{"formula": "AgCu7", "sg": "I4/mmm, no. 139", "case": "(100) surface, film thickness 9.1 Å", "xc": "r2SCAN", "mean NN distance [Å]": 2.491, "distance between the top and bottom atomic planes of the slab [Å]": 7.654, "minimum atomic pair distance r_min [Å]": 2.427}
{"formula": "LuCo2Ge2", "sg": "I4/mmm, no. 139", "case": "(100) surface, film thickness 3.9 Å", "xc": "r2SCAN", "mean NN distance [Å]": 2.376, "distance between the top and bottom atomic planes of the slab [Å]": 2.838, "minimum atomic pair distance r_min [Å]": 2.319}